Calculated properties

Within ωB97X-D3(BJ), gaseous S2F10 (name: disulfur decafluoride) is found to have a least positive Hirshfeld partial charge among the fluorine atoms of -0.10 e, a most positive Hirshfeld charge on a single F atom of -0.09 e and a partial charge per S atom (Hirshfeld) of 0.49 e. gaseous CF3OCHF2 (name: difluoromethyl trifluoromethyl ether) was studied in ωB97X-D3(BJ), where its least positive Hirshfeld partial charge among the fluorine atoms equals -0.08 e, its most positive Hirshfeld charge on a single F atom equals -0.06 e, its net Hirshfeld charge on the CH fragment equals 0.26 e, its Hirshfeld charge on O equals -0.16 e and its Hirshfeld charge on the C atom not bonded to H equals 0.29 e. Within ωB97X-D3(BJ), gaseous CF3C≡CF⁻ (doublet, anion of: tetrafluoropropyne) is found to have a least positive Hirshfeld partial charge among the fluorine atoms of -0.16 e, a most positive Hirshfeld charge on a single F atom of -0.14 e, a least positive Hirshfeld partial charge among the carbon atoms of -0.38 e, a most positive Hirshfeld charge on a single C atom of 0.15 e, a least positive Hirshfeld spin population of any fluorine atom of 0.00 and a highest fluorine atomic spin population (Hirshfeld) of 0.11. Within ωB97X-D3(BJ), gaseous C3F8⁺ (doublet, cation of: octafluoropropane) is found to have a least positive Hirshfeld partial charge among the fluorine atoms of -0.02 e, a most positive Hirshfeld charge on a single F atom of 0.06 e, a least positive Hirshfeld partial charge among the carbon atoms of 0.20 e, a most positive Hirshfeld charge on a single C atom of 0.34 e, a least positive Hirshfeld spin population of any fluorine atom of 0.00 and a highest fluorine atomic spin population (Hirshfeld) of 0.10.